{"compound": "a-InGaZnO4 cooled at a rate of 3 × 10¹² K/s", "system": "O atom (bonded to 2 Ga and 1 Zn; 2.69 Å from the defect) at an O vacancy holding one H (charge -1; as H on metal; the missing O was bonded to 1 In, 1 Ga and 1 Zn; nearest metals Ga at 1.6 Å, In at 1.9 Å, Zn at 1.9 Å, Ga at 3.2 Å and In at 3.5 Å)", "method": "r²SCAN", "remark": "not checked against measurements; a learned potential made the glass; metals trap two of the electrons, and in HSE06 such forms are almost never as stable as charge +1; includes a lasting rearrangement of the glass; without the cell's charged background, about 0.2 eV higher per unit of positive charge; with the core hole its sign may differ", "initial-state contribution to the O 1s binding energy shift from the average over O atoms in the defect-free film [eV]": 0.65, "initial-state O 1s core-level shift (CLS) from the same atom's binding energy in the pristine structure [eV]": -0.14}
{"compound": "bare monoclinic HfO2 (-111) slab", "system": "band of the symmetric Si-Cl stretch of Cl bonded to Si (mixed with the Si-Cl stretch of Cl bonded to Hf and Si; one mode per cell) at the reacting site after the step SiCl4 → SiCl3* + Cl*, 1.3 nm² surface cell", "method": "rev-vdW-DF2", "remark": "not checked against measurements; the product may have lower forms", "absolute IR intensity A per cell (E-field perpendicular to the surface) [km/mol]": 20}
{"compound": "β-gallia", "system": "point defect Ir_Ga, charge +2, spin 1, on the Ga site with 6 O at a mean 2.00 Å, about Cs symmetry, nucleus: Ir with 6 O at 1.91 to 2.01 Å, part of the defect and with the most spin", "method": "PBEsol on HSE06 geometries", "remark": "transition-metal guests' couplings missed their lab check; much of the isotropic part may be the PAW potential's error; the PAW potential made test molecules' isotropic parts too large; the orbital term is left out, and may be large; the isotropic part lacks core polarization", "Fermi contact hyperfine coupling of ¹⁹³Ir [MHz]": -46.5}
{"compound": "indium zinc oxide (amorphous, 1 In per 2 Zn)", "system": "O atom (bonded to 2 In and 1 Zn; to 3 In and 1 Zn without the defect; 2.91 Å from the defect) at interstitial H (charge +1; as a hydroxyl; nearest metals Zn at 2.5 Å, Zn at 2.5 Å, Zn at 2.7 Å, Zn at 2.7 Å and In at 2.8 Å)", "method": "LAK on r²SCAN geometries", "remark": "such values missed their lab check; a learned potential made the glass", "electric quadrupole coupling constant C_Q of the O-17 nucleus [MHz]": -1.96}
{"compound": "alpha-cristobalite SiO2 (101) surface carrying 4.9 × 10¹⁴ single silanols/cm²", "system": "band of the O-H stretch of weakly hydrogen-bonded OH bonded to Hf and Si (one mode per cell) at the reacting site after the step O-HfI3* + NH3 → O-HfI2(NH2)* + HI (earlier: HfI4 binds at O-H and loses I as HI), 1.6 nm² surface cell", "method": "r²SCAN+rVV10", "remark": "such values missed their lab check in r2SCAN+rVV10; the product may have lower forms; rough for a hydrogen-bonded group", "anharmonic vibrational frequency in the Morse approximation [cm-1]": 3451}
{"compound": "Si(100)-p(2×2) + 6.8 HBr/nm², adsorbed on the bare buckled-dimer surface", "system": "1.18 nm² supercell", "method": "rev-vdW-DF2//r²SCAN+rVV10", "remark": "a rebuilt layer, which a real surface needn't reach; r2SCAN+rVV10 missed its lab check on level shifts", "ΔE_vac vs. the unmodified surface (referenced to the potential deep in the slab) [eV]": 0.31}
{"compound": "polar o-HfO2 co-doped on the cation sublattice with Y (3.12%) and P (3.12%)", "system": "stress-free, one Hf30YPO64 SQS, monodomain, 1 = long axis, 3 = polarization direction with fluorite as the nonpolar reference", "method": "HSE", "remark": "not checked against measurements", "piezoelectric charge constant d33 [pm/V]": -1.1, "piezoelectric charge constant d31 [pm/V]": -5.3, "piezoelectric charge constant d32 [pm/V]": -1.9, "piezoelectric charge constant d15 [pm/V]": -3.9, "piezoelectric charge constant d24 [pm/V]": 5.7, "d33,f (clamped film, along c) [pm/V]": -3.16}
{"compound": "sapphire (aluminium oxide)", "system": "point defect C_O, net magnetization 1 μB (q = +3), 0 μB (q = +2)", "method": "HISS", "remark": "it has rearranged away from the named sites; such barriers missed their lab check, and real ones can be far lower", "classical barrier to hole trapping by the defect in charge state +2, from configuration-coordinate curves [eV]": 0.19, "Marcus barrier for hole capture in charge state +2 [eV]": 0.18}
{"compound": "cobalt disilicide", "space_group": "No. 225", "system": "diffusion of interstitial Ar, ground state Ar on a Co site with the Co atom pushed out, 1 bar Ar, dilute limit, no compound formation", "method": "r²SCAN + harmonic transition-state theory", "remark": "not checked against measurements; the small cell strains the saddle, raising its energy; one saddle of the network is mostly a move of host atoms, with an assumed prefactor; an unconverged hop may be higher; a lower path may have been missed", "log₁₀ of the permeability Φ (atoms m⁻¹ s⁻¹) at 100 °C": -128.1, "log₁₀ of the permeability Φ (atoms m⁻¹ s⁻¹) at 400 °C": -63.8, "log₁₀ of the permeability Φ (atoms m⁻¹ s⁻¹) at 800 °C": -33.9}
{"compound": "interstitial C near the interface of amorphous HfO2 on amorphous In3GaZn2O8", "system": "0.9 Å into the amorphous In3GaZn2O8 from interface 2, bonded to 3 O at charge +4, bonded to 1 In + 2 O at charge +2", "method": "HSE", "remark": "one site in one model; a metastable level; the glass itself may hold the carrier; includes a wider rearrangement of the stack; not converged with the cell's size; this method missed its lab check", "E_t − E_v (+3/+2), a-In3GaZn2O8 [eV]": 1.88, "(+3/+2) charge transition level below the CBM of amorphous In3GaZn2O8 [eV]": 0.38, "E_t − E_v (+3/+2), a-HfO2 [eV]": 1.88, "(+3/+2) charge transition level below the CBM of amorphous HfO2 [eV]": 3.68}
{"compound": "near-interface Si dangling bond (back bonds: 2 Si, 1 O) in Al2O3 on Si(001)", "system": "0.6 Å into the Si from interface 2, the lower (001) face of Si against Al2O3, total charge 0, reaction: Si• + H2 → Si-H + H", "method": "r²SCAN", "remark": "one path at one site in one model; the same calculation in HSE06 missed its lab check", "ΔE of reaction, isolated reactants to isolated products [eV]": 1.16}
{"compound": "Al3O3N glass", "system": "reaction Al-N + H2 → Al-H + H-N of one molecule with one Al-N bond, at one 1.92 Å bond picked for a low transition state, with the attacked Al bonded to 1 O and 3 N, and the leaving N to 4 Al at angles of 101°, 106° and 133° to the bond, before the molecule comes", "method": "r²SCAN+rVV10", "remark": "a learned potential made the glass", "Bader charge on the attacked Al atom [e]": 2.42, "leaving N Bader charge [e]": -2.39}